Computed values

## monoclinic hafnium dioxide (P2$_1$/c, monoclinic), substitutional C on the O site next to the H interstitial (C$_\text{O}$–H$_\text{i}$), oxygen site having 3 hafnium neighbours, mean distance 2.08 Å, excess of spin-up over spin-down worth 1 μB at charge +2 and 0 μB at charge +1
HISS results
remark: it has rearranged away from the named sites; one charge is never the lowest (negative U); the host also self-traps holes; such values missed their lab check
vertical emission energy for recombination of a valence band hole with the defect in charge state +1: 1.80 eV
vertical photoionization energy for hole emission from charge state +2: 4.25 eV

## HfSiO$_4$ (hafnium orthosilicate) (I4$_1$/amd, tetragonal), Hf monovacancy (V$_\text{Hf}$), N↑ − N↓ equivalent to 1 μB at q = -3 and 0 μB at q = -4
HISS results
remark: one charge is never the lowest (negative U); such values missed their lab check
vertical transition energy for radiative electron capture, initial charge state -3: 3.88 eV
vertical defect-to-conduction-band transition energy, initial charge -4: 7.06 eV
vertical emission energy for recombination of a valence band hole with the defect in charge state -4: 1.15 eV
vertical photoionization energy for hole emission from charge state -3: 4.32 eV

## β-silicon nitride, substitutional Pb on the Si site (Pb$_\text{Si}$), N↑ − N↓ equivalent to 0 μB at q = 0 and 1 μB at q = -1
r²SCAN results
remark: one charge is never the lowest (negative U); such energies were too low in their lab check
vertical transition energy for radiative electron capture, initial charge state 0: 0.85 eV
vertical defect-to-conduction-band transition energy, initial charge -1: 2.69 eV
vertical emission energy for recombination of a valence band hole with the defect in charge state -1: 2.30 eV
vertical photoionization energy for hole emission from charge state 0: 4.14 eV

## quartz (silicon dioxide) (P3$_2$21, trigonal), substitutional P on the O site (P$_\text{O}$), N↑ − N↓ equivalent to 0 μB at q = +3 and 1 μB at q = +2
r²SCAN results
remark: it has rearranged away from the named sites; one charge is never the lowest (negative U); a lower electronic state was found; an unsure charge correction; such energies were too low in their lab check
vertical transition energy for radiative electron capture, initial charge state +3: 3.73 eV
vertical photoionization energy for hole emission from charge state +3: 2.88 eV

## monoclinic zirconium oxide (P2$_1$/c, monoclinic), substitutional Te on the O site (Te$_\text{O}$), oxygen site having 4 zirconium neighbours, mean distance 2.21 Å, excess of spin-up over spin-down worth 0 μB at charge +6 and 1 μB at charge +5
r²SCAN results
remark: it has rearranged away from the named sites; one charge is never the lowest (negative U); an unsure charge correction; such energies were too low in their lab check
vertical transition energy for radiative electron capture, initial charge state +6: 1.21 eV

## InGaZnO4 (P2/m), N on O's site, with its cations ordered, on the O site with 2 Ga + 2 Zn neighbours at a mean 1.99 Å, net spin 2 μB at charge +1 and 1 μB at charge 0, in a metastable form at charge 0
DD-r2SCAN results
remark: one charge is never the lowest (negative U); such values missed their lab check
vertical transition energy for radiative electron capture, initial charge state +1: 1.74 eV
vertical defect-to-conduction-band transition energy, initial charge 0: 3.55 eV
vertical emission energy for recombination of a valence band hole with the defect in charge state 0: 0.53 eV
vertical photoionization energy for hole emission from charge state +1: 2.35 eV

## bixbyite indium sesquioxide (Ia$\bar{3}$, cubic), substitutional Sc on the In site (Sc$_\text{In}$), indium site having 6 oxygen neighbours, mean distance 2.19 Å, excess of spin-up over spin-down worth 1 μB at charge +1 and 0 μB at charge 0
DD-r2SCAN results
remark: such values missed their lab check
vertical transition energy for radiative electron capture, initial charge state +1: 1.53 eV

## zinc blende GeSi (F$\bar{4}$3m, cubic), substitutional Fe on the Si site (Fe$_\text{Si}$), chemically ordered alloy, total spin moment of 5 μ_B in the -1 charge state and 4 μ_B in the -2 charge state
HSE results
remark: such energies were too low in their lab check
vertical transition energy for radiative electron capture, initial charge state -1: 0.18 eV
vertical defect-to-conduction-band transition energy, initial charge -2: 0.25 eV
vertical emission energy for recombination of a valence band hole with the defect in charge state -2: 0.84 eV
vertical photoionization energy for hole emission from charge state -1: 0.91 eV

## beta-gallia (C2/m, monoclinic), substitutional N on the O site (N$_\text{O}$), O site in a shell of 3 Ga, mean radius 1.87 Å, charge states 0 and -1 with net moments of 1 μB and 0 μB respectively, the -1 state being metastable
HISS results
remark: the host also self-traps holes; such values missed their lab check
vertical emission energy for recombination of a valence band hole with the defect in charge state -1: 2.53 eV
vertical photoionization energy for hole emission from charge state 0: 4.91 eV

## c-silicon, Si vacancy next to the Cl interstitial (V$_\text{Si}$–Cl$_\text{i}$), N↑ − N↓ equivalent to 1 μB at q = +2 and 0 μB at q = +1
HISS results
remark: may be a broken-symmetry spin state; such values missed their lab check
vertical transition energy for radiative electron capture, initial charge state +2: 0.98 eV
vertical defect-to-conduction-band transition energy, initial charge +1: 1.30 eV
vertical emission energy for recombination of a valence band hole with the defect in charge state +1: 0.12 eV
vertical photoionization energy for hole emission from charge state +2: 0.44 eV

## wurtzite GaN (P63mc), Ga on N's site, net spin 1 μB at charge +3 and 2 μB at charge +2, in a metastable form at charge +2
r²SCAN results
remark: one charge is never the lowest (negative U); a lower electronic state was found; such energies were too low in their lab check
vertical transition energy for radiative electron capture, initial charge state +3: 0.58 eV
vertical photoionization energy for hole emission from charge state +3: 1.79 eV

## 4H-silicon carbide, substitutional Ag on the Si site (Ag$_\text{Si}$), Si(h) site, total magnetization 3 μ_B (q = 0) and 2 μ_B (q = -1)
HSE results
remark: the spin is unsure; such energies were too low in their lab check
vertical transition energy for radiative electron capture, initial charge state 0: 1.40 eV
vertical defect-to-conduction-band transition energy, initial charge -1: 1.93 eV
vertical emission energy for recombination of a valence band hole with the defect in charge state -1: 1.21 eV
vertical photoionization energy for hole emission from charge state 0: 1.74 eV

## wurtzite aluminum nitride, substitutional Y on the Al site next to an Al monovacancy (Y$_\text{Al}$–V$_\text{Al}$), N↑ − N↓ equivalent to 3 μB at q = 0 and 2 μB at q = -1
r²SCAN results
remark: the spin is unsure; such energies were too low in their lab check
vertical transition energy for radiative electron capture, initial charge state 0: 3.25 eV
vertical defect-to-conduction-band transition energy, initial charge -1: 4.19 eV
vertical emission energy for recombination of a valence band hole with the defect in charge state -1: 0.71 eV
vertical photoionization energy for hole emission from charge state 0: 1.66 eV

## cubic gallium(III) arsenide, substitutional Si on the Ga site next to an As monovacancy (Si$_\text{Ga}$–V$_\text{As}$), total magnetic moment 0 μB for q = +2 and 1 μB for q = +1, metastable configuration at q = +2
r²SCAN results
remark: one charge is never the lowest (negative U); the pair isn't bound at some charges; such energies were too low in their lab check
vertical transition energy for radiative electron capture, initial charge state +2: 0.24 eV
vertical photoionization energy for hole emission from charge state +2: 0.72 eV

## sapphire (aluminium oxide), substitutional Pd on the Al site (Pd$_\text{Al}$), N↑ − N↓ equivalent to 2 μB at q = -1 and 1 μB at q = -2
HISS results
remark: such values missed their lab check
vertical transition energy for radiative electron capture, initial charge state -1: 1.50 eV
vertical defect-to-conduction-band transition energy, initial charge -2: 4.70 eV
vertical emission energy for recombination of a valence band hole with the defect in charge state -2: 4.74 eV
vertical photoionization energy for hole emission from charge state -1: 7.94 eV